{"compound": "C8H4N2S2", "space_group": "P21/c", "method": "HSE06+D3", "shortest bond length from H to its first coordination sphere [Å]": 1.082, "longest center-to-vertex distance in the H coordination polyhedron [Å]": 1.082}